* bare buckled-dimer Si(100), p(2×2) cell, following bromine adsorption to 5.1 × 10¹⁴ cm⁻², 1.18 nm² cell: rev-vdW-DF2//r2SCAN+rVV10 (remark: r2SCAN+rVV10 missed its lab check on level shifts) change in the vacuum level from the unmodified surface, with potentials aligned deep in the slab 0.41 eV
* 4H-SiC(0001), with one H on each top Si atom, after replacing 9.2 H per nm² by F, 0.98 nm² cell: HSE06//r2SCAN+rVV10 (remark: a rebuilt layer, which a real surface needn't reach; on the hexagonally stacked one of this polytype's two terraces; r2SCAN+rVV10 missed its lab check on level shifts) change in the vacuum level from the unmodified surface, with potentials aligned deep in the slab 1.76 eV
* bare 2×1-reconstructed diamond(100), dimers symmetric, following fluorine adsorption to 2.0 × 10¹⁴ cm⁻², 1.01 nm² cell: rev-vdW-DF2//r2SCAN+rVV10 (remark: r2SCAN+rVV10 missed its lab check on level shifts; r2SCAN+rVV10's magnetism here may be an artefact) change in the vacuum level from the unmodified surface, with potentials aligned deep in the slab 0.24 eV
* fluorinated bixbyite In$_{2}$O$_{3}$(111) with 3.4 bridging F/nm², after substituting 2 F for each of 2.3 O/nm², 1.78 nm² cell: RPBE//r2SCAN+rVV10 (remark: a rebuilt layer, which a real surface needn't reach) change in the vacuum level from the unmodified surface, with potentials aligned deep in the slab 0.31 eV
* initially clean MgO(100) with 5.7 adsorbed HF molecules per nm², 1.41 nm² cell: RPBE//r2SCAN+rVV10 (remark: a rebuilt layer, which a real surface needn't reach) change in the vacuum level from the unmodified surface, with potentials aligned deep in the slab -0.81 eV
* F-covered InP(110) at a coverage of 16.3 F atoms/nm², starting from the clean surface, 1.47 nm² cell: rev-vdW-DF2//r2SCAN+rVV10 (remark: a rebuilt layer, which a real surface needn't reach; r2SCAN+rVV10 missed its lab check on level shifts) change in the vacuum level from the unmodified surface, with potentials aligned deep in the slab 0.61 eV
* F-covered AlN(10$\bar{1}$0) at a coverage of 4.3 F atoms/nm², starting from the clean surface, 0.93 nm² cell: HSE06//r2SCAN+rVV10 (remark: a rebuilt layer, which a real surface needn't reach) change in the vacuum level from the unmodified surface, with potentials aligned deep in the slab 1.90 eV
* rearranged model of F-containing a-SiO$_{2}$ with HF adsorbed at an areal density of 4.1 nm⁻², 1.45 nm² cell: RPBE//r2SCAN+rVV10 (remark: a rebuilt layer, which a real surface needn't reach; one patch of a glass that a learned potential made) change in the vacuum level from the unmodified surface, with potentials aligned deep in the slab -0.34 eV
* a rearranged form of hydroxylated hexagonal La2O3(0001), with OH, after adsorbing 6.7 HCl per nm², 1.20 nm² cell: HSE06//r2SCAN+rVV10 (remark: a rebuilt layer, which a real surface needn't reach) change in the vacuum level from the unmodified surface, with potentials aligned deep in the slab 1.64 eV
* initially bare m-ZrO$_{2}$($\bar{1}$11) at an oxygen replacement density of 5.3 nm⁻², with 2 Br taking the place of each O, 1.33 nm² cell: r2SCAN+rVV10 (remark: a rebuilt layer, which a real surface needn't reach) change in the vacuum level from the unmodified surface, with potentials aligned deep in the slab 1.95 eV
* hydroxylated α-Al$_{2}$O$_{3}$(0001) (15.3 nm⁻² bridging OH) with 10.2 nm⁻² of the OH exchanged for F, 1.37 nm² cell: r2SCAN+rVV10 change in the vacuum level from the unmodified surface, with potentials aligned deep in the slab 2.56 eV
* Si$_{0.5}$Ge$_{0.5}$(100) with 3.3 O atoms per nm² adsorbed onto its 2×1 phase of doubly H-occupied dimers (one H on each atom), 1.23 nm² cell: rev-vdW-DF2//r2SCAN+rVV10 (remark: a rebuilt layer, which a real surface needn't reach; one random arrangement of the alloy; r2SCAN+rVV10 missed its lab check on level shifts) change in the vacuum level from the unmodified surface, with potentials aligned deep in the slab 0.06 eV
* initially bare HfO$_{2}$($\bar{1}$11) (monoclinic phase) + 1.5 HBr/nm² adsorbed, 1.31 nm² cell: rev-vdW-DF2//r2SCAN+rVV10 change in the vacuum level from the unmodified surface, with potentials aligned deep in the slab 0.15 eV
* initially clean Ge(100)-p(2×2) with buckled dimers after adsorption of 6.3 HCl molecules per nm², 1.28 nm² cell: HSE06//r2SCAN+rVV10 (remark: a rebuilt layer, which a real surface needn't reach; r2SCAN+rVV10 missed its lab check on level shifts) change in the vacuum level from the unmodified surface, with potentials aligned deep in the slab 1.10 eV
* β-Si3N4(0001) with 6.0 F and 6.0 NH per nm², after adsorbing 5.3 HF per nm², 1.50 nm² cell: HSE06//r2SCAN+rVV10 (remark: a rebuilt layer, which a real surface needn't reach) change in the vacuum level from the unmodified surface, with potentials aligned deep in the slab -0.20 eV
* initially bare wurtzite ZnO(10-10), after replacing 4.5 O per nm² by 2 Cl each, 1.34 nm² cell: HSE06//r2SCAN+rVV10 (remark: a rebuilt layer, which a real surface needn't reach) change in the vacuum level from the unmodified surface, with potentials aligned deep in the slab 0.81 eV
* bixbyite Y$_{2}$O$_{3}$(111) with 3.1 bridging OH nm⁻², after Cl substitution of 2.1 OH nm⁻², 1.94 nm² cell: RPBE//r2SCAN+rVV10 change in the vacuum level from the unmodified surface, with potentials aligned deep in the slab 1.25 eV
* clean (110) surface of rutile-phase TiO$_{2}$ following HCl adsorption to a coverage of 3.5 molecules/nm², 1.15 nm² cell: RPBE//r2SCAN+rVV10 (remark: a rebuilt layer, which a real surface needn't reach; sensitive to the slab's thickness) change in the vacuum level from the unmodified surface, with potentials aligned deep in the slab 0.54 eV
* α-MoO$_{3}$(010) following HF adsorption on the bare surface to θ = 10.8 nm⁻², 1.29 nm² cell: rev-vdW-DF2//r2SCAN+rVV10 (remark: a rebuilt layer, which a real surface needn't reach; the slab may be too thin) change in the vacuum level from the unmodified surface, with potentials aligned deep in the slab -0.57 eV
* hydroxylated rutile SnO2(110), with 4.7 terminal OH and 4.7 bridging OH per nm², after replacing 9.3 OH per nm² by Cl, 1.29 nm² cell: r2SCAN+rVV10 (remark: sensitive to the slab's thickness) change in the vacuum level from the unmodified surface, with potentials aligned deep in the slab 1.24 eV
* a rearranged form of bare β-Ga2O3(010), after replacing 7.3 O per nm² by 2 Cl each, 1.37 nm² cell: r2SCAN+rVV10 (remark: a rebuilt layer, which a real surface needn't reach) change in the vacuum level from the unmodified surface, with potentials aligned deep in the slab 0.56 eV
* initially clean GaAs(110) with 0.7 adsorbed HF molecules per nm², 1.35 nm² cell: r2SCAN+rVV10 (remark: this method missed its lab check on level shifts) change in the vacuum level from the unmodified surface, with potentials aligned deep in the slab 0.21 eV
* GaN(0001) surface with 3/4 ML OH and 1/4 ML H$_{2}$O atop Ga, after substitution of Br for 1.0 OH per nm², 1.05 nm² cell: rev-vdW-DF2//r2SCAN+rVV10 (remark: the polar slab has an unscreened field; the starting surface has a lower form) change in the vacuum level from the unmodified surface, with potentials aligned deep in the slab 0.10 eV
* monolayer MoS$_{2}$ with 8.6 × 10¹⁴ cm⁻² of its sulfur atoms replaced by fluorine, 1.40 nm² cell: RPBE//r2SCAN+rVV10 (remark: a rebuilt layer, which a real surface needn't reach) change in the vacuum level from the unmodified surface, with potentials aligned deep in the slab -0.23 eV